First-principles data

AuIn5Y (P4/mmm) by HSE => lowest optical phonon frequency at Γ (imaginary shown as negative) 51.41 cm⁻¹